Q: What does r²SCAN give for Eu3MnAlS7 in No. 173?
A: The ⟨V_Bader⟩(Eu) is 18.7 Å3, the ⟨V_Bader⟩(Mn) is 9.7 Å3, the ⟨V_Bader⟩(Al) is 4.9 Å3 and the ⟨V_Bader⟩(S) is 28.5 Å3.

Q: What does r²SCAN give for V12RuGe3 in Pmmm?
A: The ⟨V_Bader⟩(V) is 11.4 Å3, the ⟨V_Bader⟩(Ru) is 20.2 Å3 and the ⟨V_Bader⟩(Ge) is 18.3 Å3.

Q: What does r²SCAN+rVV10 give for KNa3Au2Bi2 in No. 6?
A: The ⟨V_Bader⟩(K) is 21.2 Å3, the ⟨V_Bader⟩(Na) is 11.3 Å3, the ⟨V_Bader⟩(Au) is 34.7 Å3 and the ⟨V_Bader⟩(Bi) is 50.3 Å3.

Q: What does r²SCAN+rVV10 give for Cs4RbBr5 in No. 71?
A: The ⟨V_Bader⟩(Cs) is 40.7 Å3, the ⟨V_Bader⟩(Rb) is 30.9 Å3 and the ⟨V_Bader⟩(Br) is 48.7 Å3.